Relaxed structures from a DFT study of the ligand transfer F* + Al(CH3)3 → CH3* + AlF(CH3)2, which hands CH3 to a top Al atom (originally bonded to 6 F) on α-AlF3(01-12) at its sixfold site

They can include metastable forms and reference structures, such as a clean host or a free molecule. Learned potentials proposed many of the starting structures, and made any amorphous part.

A slab (Al49C3F144H9), relaxed in r2SCAN+rVV10 with the first 56 atoms held:
205
Lattice="13.872 0 0 0.5614 13.8607 0 0 0 27.5" pbc="T T F"
F 6.68 0.451 6
F 13.616 0.451 6.001
F 3.353 3.916 6
F 10.285 3.914 6.001
F 6.958 7.379 6.001
F 13.898 7.383 6
F 3.633 10.847 6
F 10.57 10.849 6
F 1.965 0.369 7.363
F 8.901 0.369 7.363
F 3.991 1.794 7.396
F 10.927 1.794 7.397
F 5.574 3.834 7.363
F 12.509 3.834 7.362
F 0.663 5.26 7.395
F 7.6 5.259 7.396
F 2.246 7.3 7.363
F 9.181 7.299 7.362
F 4.272 8.725 7.396
F 11.207 8.725 7.395
F 5.854 10.765 7.363
F 12.791 10.765 7.363
F 0.944 12.19 7.396
F 7.88 12.19 7.396
Al 0.153 0.141 7.579
Al 7.089 0.141 7.579
Al 3.762 3.606 7.579
Al 10.697 3.606 7.58
Al 0.434 7.072 7.579
Al 7.37 7.071 7.579
Al 4.042 10.536 7.579
Al 10.978 10.537 7.579
Al 3.605 0.18 7.966
Al 10.541 0.18 7.967
Al 0.277 3.646 7.966
Al 7.214 3.645 7.967
Al 3.886 7.111 7.966
Al 10.822 7.111 7.965
Al 0.559 10.576 7.966
Al 7.494 10.576 7.966
F 6.93 1.913 8.076
F 13.866 1.913 8.076
F 2.002 3.298 8.083
F 8.938 3.297 8.086
F 3.603 5.378 8.076
F 10.539 5.378 8.075
F 5.611 6.763 8.085
F 12.546 6.763 8.082
F 7.211 8.843 8.075
F 14.147 8.843 8.077
F 2.283 10.227 8.084
F 9.219 10.228 8.083
F 3.883 12.308 8.076
F 10.819 12.308 8.077
F 5.891 13.693 8.084
F 12.827 13.693 8.084
F 4.138 3.34 9.424
F 11.077 3.336 9.416
F 0.816 6.796 9.418
F 7.744 6.806 9.423
F 4.43 10.268 9.419
F 1.096 13.732 9.422
F 8.027 13.737 9.424
F 11.342 10.293 9.462
F 3.288 0.605 9.615
F 10.237 0.578 9.626
F 6.893 4.071 9.614
F 13.836 4.069 9.614
F 3.572 7.536 9.616
F 10.507 7.532 9.612
F 7.2 10.998 9.62
F 14.113 11.014 9.605
F 2.421 10.998 10.845
F 5.452 0.602 10.87
F 12.396 0.592 10.88
F 0.666 2.013 10.885
F 7.596 2.02 10.883
F 2.127 4.062 10.877
F 9.059 4.067 10.871
F 4.273 5.484 10.886
F 11.211 5.475 10.859
F 5.734 7.531 10.881
F 12.678 7.519 10.869
F 0.965 8.941 10.856
F 7.884 8.947 10.888
F 9.356 10.997 10.947
F 4.557 12.415 10.886
F 11.498 12.406 10.958
Al 0.27 0.272 11.136
Al 7.207 0.278 11.139
Al 3.879 3.744 11.139
Al 10.813 3.741 11.129
Al 0.554 7.204 11.129
Al 7.49 7.209 11.14
Al 4.167 10.674 11.133
Al 11.109 10.665 11.226
Al 3.743 0.284 11.348
Al 0.412 3.743 11.347
Al 7.348 3.749 11.348
Al 10.961 7.2 11.344
Al 0.707 10.671 11.312
Al 10.68 0.279 11.382
Al 4.023 7.214 11.351
Al 7.638 10.678 11.363
F 3.491 2.046 11.617
F 10.422 2.052 11.598
F 5.593 3.425 11.614
F 12.532 3.422 11.608
F 7.095 5.511 11.613
F 14.041 5.507 11.615
F 2.27 6.887 11.612
F 9.204 6.876 11.607
F 10.716 8.948 11.622
F 3.771 8.978 11.614
F 12.851 10.324 11.611
F 5.876 10.355 11.609
F 7.373 12.443 11.615
F 14.336 12.429 11.618
F 2.551 13.818 11.612
F 9.479 13.827 11.623
F 6.872 0.748 12.871
F 13.838 0.722 12.879
F 3.569 4.211 12.879
F 10.503 4.212 12.862
F 7.171 7.671 12.876
F 14.123 7.679 12.866
F 3.846 11.137 12.878
F 1.182 10.399 13.02
F 10.863 11.057 12.974
F 4.127 0.014 13.072
F 11.082 0.083 13.093
F 0.81 3.465 13.064
F 7.729 3.48 13.07
F 4.398 6.947 13.077
F 11.358 6.882 13.052
F 7.987 10.401 13.082
F 11.517 9.015 14.327
F 13.03 11.069 14.296
F 2.11 0.645 14.409
F 9.027 0.669 14.397
F 4.257 2.151 14.424
F 5.717 4.108 14.432
F 12.671 4.133 14.386
F 0.951 5.607 14.386
F 7.858 5.613 14.421
F 2.387 7.571 14.445
F 9.33 7.558 14.388
F 4.517 9.081 14.418
F 6.001 11.026 14.448
F 8.137 12.548 14.424
Al 0.369 0.434 14.526
Al 7.298 0.422 14.514
F 11.227 2.177 14.451
Al 3.976 3.889 14.527
Al 10.923 3.9 14.508
Al 0.647 7.336 14.512
Al 7.589 7.352 14.523
Al 4.267 10.818 14.525
F 1.249 12.538 14.5
Al 11.274 10.757 14.721
Al 0.85 10.78 14.779
Al 3.876 0.405 14.909
Al 0.549 3.874 14.895
Al 7.486 3.866 14.91
Al 4.159 7.33 14.92
Al 11.099 7.337 14.878
Al 7.793 10.79 14.922
Al 10.787 0.42 14.991
F 5.669 0.102 15.103
F 12.647 0.084 15.136
F 0.242 2.078 15.127
F 7.163 2.069 15.13
F 2.349 3.563 15.099
F 9.288 3.573 15.076
F 3.846 5.533 15.139
F 10.794 5.533 15.129
F 5.954 7.028 15.095
F 12.91 7.01 15.101
F 0.518 9.014 15.073
F 7.455 8.985 15.145
F 2.619 10.506 15.125
F 9.552 10.459 15.076
F 4.121 12.462 15.127
F 11.062 12.493 15.05
F 11.803 10.48 16.414
F 3.558 0.803 16.493
F 0.255 4.294 16.478
F 7.214 4.268 16.501
F 10.79 7.737 16.465
F 3.87 7.759 16.503
F 0.481 11.107 16.475
F 7.487 11.209 16.505
C 10.443 0.9 16.853
H 9.71 1.708 16.954
H 10.055 0.062 17.44
H 11.341 1.243 17.38
H 13.004 7.934 17.608
Al 13.09 10.487 17.685
H 0.804 8.479 17.856
C 13.629 8.675 18.112
H 12.663 12.921 18.347
C 12.761 11.971 18.877
H 13.537 8.474 19.183
H 11.844 11.836 19.457
H 13.574 12.087 19.6

A slab (Al49C3F144H9), relaxed in r2SCAN+rVV10 with the first 56 atoms held:
205
Lattice="13.872 0 0 0.5614 13.8607 0 0 0 27.5" pbc="T T F"
F 6.68 0.451 6
F 13.616 0.451 6.001
F 3.353 3.916 6
F 10.285 3.914 6.001
F 6.958 7.379 6.001
F 13.898 7.383 6
F 3.633 10.847 6
F 10.57 10.849 6
F 1.965 0.369 7.363
F 8.901 0.369 7.363
F 3.991 1.794 7.396
F 10.927 1.794 7.397
F 5.574 3.834 7.363
F 12.509 3.834 7.362
F 0.663 5.26 7.395
F 7.6 5.259 7.396
F 2.246 7.3 7.363
F 9.181 7.299 7.362
F 4.272 8.725 7.396
F 11.207 8.725 7.395
F 5.854 10.765 7.363
F 12.791 10.765 7.363
F 0.944 12.19 7.396
F 7.88 12.19 7.396
Al 0.153 0.141 7.579
Al 7.089 0.141 7.579
Al 3.762 3.606 7.579
Al 10.697 3.606 7.58
Al 0.434 7.072 7.579
Al 7.37 7.071 7.579
Al 4.042 10.536 7.579
Al 10.978 10.537 7.579
Al 3.605 0.18 7.966
Al 10.541 0.18 7.967
Al 0.277 3.646 7.966
Al 7.214 3.645 7.967
Al 3.886 7.111 7.966
Al 10.822 7.111 7.965
Al 0.559 10.576 7.966
Al 7.494 10.576 7.966
F 6.93 1.913 8.076
F 13.866 1.913 8.076
F 2.002 3.298 8.083
F 8.938 3.297 8.086
F 3.603 5.378 8.076
F 10.539 5.378 8.075
F 5.611 6.763 8.085
F 12.546 6.763 8.082
F 7.211 8.843 8.075
F 14.147 8.843 8.077
F 2.283 10.227 8.084
F 9.219 10.228 8.083
F 3.883 12.308 8.076
F 10.819 12.308 8.077
F 5.891 13.693 8.084
F 12.827 13.693 8.084
F 4.14 3.337 9.423
F 11.078 3.335 9.415
F 0.819 6.803 9.424
F 7.749 6.808 9.427
F 4.389 10.271 9.416
F 1.091 13.731 9.423
F 8.024 13.734 9.42
F 11.31 10.288 9.467
F 3.284 0.606 9.612
F 10.224 0.586 9.619
F 6.895 4.069 9.616
F 13.839 4.067 9.616
F 3.586 7.536 9.617
F 10.52 7.533 9.617
F 7.238 11.018 9.61
F 14.166 10.992 9.624
F 5.447 0.603 10.864
F 12.386 0.588 10.875
F 0.662 2.007 10.882
F 7.591 2.012 10.888
F 2.131 4.058 10.877
F 9.059 4.059 10.868
F 4.288 5.477 10.874
F 11.219 5.472 10.861
F 5.752 7.53 10.895
F 12.692 7.519 10.886
F 1 8.935 10.896
F 7.905 8.946 10.9
F 4.55 12.41 10.882
F 11.483 12.399 10.913
F 2.425 11.008 10.961
Al 0.26 0.265 11.139
Al 7.197 0.274 11.132
Al 3.881 3.741 11.138
Al 10.816 3.736 11.129
Al 0.57 7.201 11.144
Al 7.505 7.203 11.147
Al 4.161 10.664 11.141
F 9.347 10.985 11.081
Al 11.129 10.658 11.234
Al 3.734 0.281 11.343
Al 7.35 3.742 11.349
Al 4.034 7.205 11.349
Al 7.607 10.675 11.34
Al 10.671 0.269 11.365
Al 0.416 3.736 11.351
Al 10.976 7.197 11.353
Al 0.709 10.661 11.379
F 5.863 10.304 11.49
F 3.49 2.044 11.615
F 10.419 2.043 11.594
F 5.596 3.42 11.615
F 12.533 3.417 11.61
F 7.106 5.505 11.623
F 14.048 5.5 11.62
F 2.288 6.862 11.613
F 9.217 6.869 11.61
F 10.721 8.945 11.644
F 3.765 8.965 11.625
F 12.86 10.284 11.57
F 7.347 12.44 11.602
F 14.312 12.426 11.622
F 2.546 13.812 11.607
F 9.466 13.815 11.611
F 6.863 0.707 12.88
F 13.832 0.722 12.874
F 3.579 4.213 12.878
F 10.5 4.217 12.855
F 7.222 7.668 12.895
F 14.149 7.665 12.883
F 4.031 11.123 12.918
F 11.046 11.083 12.973
F 4.135 0.016 13.06
F 11.049 0.028 13.071
F 7.732 3.446 13.068
F 0.82 3.453 13.066
F 4.442 6.916 13.064
F 11.359 6.884 13.066
F 1.067 10.406 13.115
F 7.659 10.433 13.101
F 11.209 2.141 14.328
F 8.995 0.621 14.4
F 2.106 0.651 14.372
F 4.264 2.147 14.408
F 5.731 4.096 14.436
F 12.68 4.09 14.393
F 0.998 5.587 14.404
F 7.9 5.574 14.386
F 2.44 7.562 14.407
F 11.553 8.99 14.417
F 4.628 9.065 14.352
Al 0.365 0.393 14.522
Al 7.271 0.415 14.527
Al 3.985 3.886 14.527
Al 10.932 3.859 14.491
Al 0.696 7.324 14.526
Al 7.625 7.303 14.537
F 9.36 7.532 14.485
F 1.254 12.52 14.476
F 9.487 10.341 14.62
Al 4.29 10.784 14.595
F 12.982 11.017 14.635
F 8.059 12.507 14.566
Al 11.231 10.733 14.757
Al 3.843 0.409 14.89
Al 0.562 3.847 14.902
Al 7.504 3.846 14.906
Al 4.201 7.325 14.888
Al 11.16 7.287 14.91
Al 7.802 10.715 14.896
Al 10.791 0.398 14.952
Al 0.859 10.768 14.992
F 6.013 10.992 15.008
F 12.621 0.049 15.08
F 5.643 0.104 15.114
F 0.244 2.044 15.132
F 7.156 2.055 15.148
F 2.365 3.545 15.107
F 9.301 3.522 15.076
F 3.865 5.531 15.143
F 10.807 5.487 15.121
F 12.953 6.947 15.081
F 5.992 6.976 15.09
F 2.675 10.419 15.1
F 4.097 12.467 15.09
F 10.964 12.48 15.06
F 7.462 8.943 15.191
F 0.567 8.951 15.176
F 3.543 0.804 16.478
F 0.263 4.269 16.482
F 7.241 4.28 16.49
F 10.92 7.628 16.518
F 3.94 7.806 16.46
F 10.968 10.476 16.532
F 8.187 10.986 16.598
F 0.738 11.166 16.601
C 10.586 0.978 16.805
H 11.242 1.829 17.029
H 9.58 1.293 17.1
H 10.885 0.198 17.509
H 8.7 8.1 17.623
Al 9.601 10.516 17.754
H 9.625 13.023 18.332
C 9.041 8.784 18.403
H 9.843 8.261 18.927
C 9.835 12.088 18.854
H 8.216 8.915 19.112
H 10.846 12.177 19.262
H 9.154 12.043 19.709

A slab (Al48CF143H3), relaxed in r2SCAN+rVV10 with the first 56 atoms held:
195
Lattice="13.872 0 0 0.5614 13.8607 0 0 0 27.5" pbc="T T F"
F 6.68 0.451 6
F 13.616 0.451 6.001
F 3.353 3.916 6
F 10.285 3.914 6.001
F 6.958 7.379 6.001
F 13.898 7.383 6
F 3.633 10.847 6
F 10.57 10.849 6
F 1.965 0.369 7.363
F 8.901 0.369 7.363
F 3.991 1.794 7.396
F 10.927 1.794 7.397
F 5.574 3.834 7.363
F 12.509 3.834 7.362
F 0.663 5.26 7.395
F 7.6 5.259 7.396
F 2.246 7.3 7.363
F 9.181 7.299 7.362
F 4.272 8.725 7.396
F 11.207 8.725 7.395
F 5.854 10.765 7.363
F 12.791 10.765 7.363
F 0.944 12.19 7.396
F 7.88 12.19 7.396
Al 0.153 0.141 7.579
Al 7.089 0.141 7.579
Al 3.762 3.606 7.579
Al 10.697 3.606 7.58
Al 0.434 7.072 7.579
Al 7.37 7.071 7.579
Al 4.042 10.536 7.579
Al 10.978 10.537 7.579
Al 3.605 0.18 7.966
Al 10.541 0.18 7.967
Al 0.277 3.646 7.966
Al 7.214 3.645 7.967
Al 3.886 7.111 7.966
Al 10.822 7.111 7.965
Al 0.559 10.576 7.966
Al 7.494 10.576 7.966
F 6.93 1.913 8.076
F 13.866 1.913 8.076
F 2.002 3.298 8.083
F 8.938 3.297 8.086
F 3.603 5.378 8.076
F 10.539 5.378 8.075
F 5.611 6.763 8.085
F 12.546 6.763 8.082
F 7.211 8.843 8.075
F 14.147 8.843 8.077
F 2.283 10.227 8.084
F 9.219 10.228 8.083
F 3.883 12.308 8.076
F 10.819 12.308 8.077
F 5.891 13.693 8.084
F 12.827 13.693 8.084
F 4.14 3.339 9.423
F 11.077 3.339 9.422
F 0.812 6.803 9.423
F 7.748 6.804 9.424
F 4.421 10.269 9.424
F 11.357 10.271 9.423
F 1.092 13.734 9.423
F 8.029 13.734 9.423
F 3.295 0.603 9.616
F 10.239 0.594 9.624
F 6.899 4.07 9.615
F 13.838 4.07 9.615
F 3.575 7.533 9.616
F 10.51 7.533 9.615
F 7.181 10.998 9.615
F 14.12 10.998 9.616
F 5.458 0.596 10.879
F 12.395 0.595 10.89
F 0.669 2.015 10.879
F 7.603 2.016 10.881
F 2.131 4.062 10.878
F 9.065 4.063 10.876
F 4.277 5.48 10.884
F 11.213 5.48 10.879
F 5.739 7.527 10.88
F 12.675 7.525 10.879
F 0.95 8.943 10.88
F 7.885 8.945 10.881
F 2.413 10.99 10.878
F 9.347 10.991 10.877
F 4.559 12.41 10.884
F 11.496 12.41 10.896
Al 0.274 0.274 11.14
Al 7.212 0.276 11.14
Al 3.882 3.74 11.141
Al 10.818 3.74 11.138
Al 0.555 7.205 11.14
Al 7.491 7.206 11.141
Al 4.164 10.67 11.141
Al 11.1 10.672 11.141
Al 0.418 3.743 11.35
Al 7.353 3.745 11.349
Al 3.746 0.278 11.352
Al 10.684 0.278 11.38
Al 4.026 7.209 11.352
Al 10.962 7.208 11.351
Al 0.699 10.672 11.35
Al 7.634 10.674 11.35
F 3.496 2.042 11.615
F 10.429 2.046 11.616
F 5.599 3.421 11.612
F 12.536 3.421 11.61
F 7.103 5.508 11.614
F 14.041 5.506 11.615
F 2.272 6.884 11.612
F 9.208 6.885 11.612
F 3.776 8.972 11.616
F 10.713 8.971 11.613
F 5.88 10.349 11.611
F 12.818 10.346 11.61
F 7.384 12.437 11.614
F 14.324 12.434 11.615
F 2.554 13.815 11.61
F 9.486 13.817 11.616
F 6.901 0.743 12.875
F 13.848 0.741 12.874
F 3.577 4.203 12.879
F 10.51 4.211 12.872
F 7.184 7.671 12.878
F 14.12 7.667 12.878
F 3.86 11.134 12.88
F 10.788 11.128 12.875
F 4.136 0.007 13.071
F 11.058 0.023 13.099
F 0.814 3.473 13.067
F 7.738 3.473 13.069
F 4.416 6.935 13.071
F 11.351 6.933 13.07
F 1.098 10.39 13.065
F 8.018 10.395 13.069
F 2.124 0.629 14.425
F 4.266 2.14 14.416
F 11.217 2.156 14.444
F 5.726 4.095 14.432
F 12.671 4.113 14.397
F 0.944 5.606 14.425
F 7.868 5.607 14.412
F 2.402 7.561 14.415
F 9.337 7.556 14.42
F 4.544 9.069 14.413
F 11.489 9.064 14.408
F 6.009 11.018 14.435
F 12.953 11.014 14.394
F 1.238 12.528 14.389
F 8.147 12.531 14.396
Al 0.383 0.404 14.52
Al 7.309 0.41 14.522
F 9.046 0.622 14.456
Al 3.982 3.876 14.529
Al 10.929 3.885 14.517
Al 0.659 7.344 14.528
Al 7.593 7.345 14.527
Al 4.265 10.806 14.529
Al 11.208 10.801 14.519
Al 3.886 0.393 14.916
Al 0.554 3.857 14.909
Al 7.492 3.86 14.91
Al 4.164 7.324 14.913
Al 11.103 7.325 14.913
Al 0.839 10.791 14.902
Al 7.78 10.789 14.912
Al 10.818 0.406 15.026
F 5.685 0.086 15.099
F 12.646 0.065 15.104
F 0.249 2.056 15.118
F 7.181 2.06 15.128
F 2.355 3.553 15.102
F 9.295 3.563 15.084
F 3.857 5.523 15.13
F 10.8 5.525 15.135
F 5.964 7.022 15.099
F 12.904 7.021 15.099
F 0.537 8.989 15.133
F 7.469 8.988 15.137
F 2.639 10.485 15.103
F 9.576 10.472 15.084
F 11.086 12.428 15.145
F 4.142 12.453 15.131
F 3.6 0.81 16.498
F 0.248 4.259 16.492
F 7.225 4.272 16.498
F 3.87 7.737 16.495
F 10.811 7.747 16.493
F 0.534 11.223 16.478
F 7.511 11.222 16.494
C 10.515 0.875 16.892
H 9.776 1.673 17.023
H 11.428 1.22 17.387
H 10.157 0.03 17.487
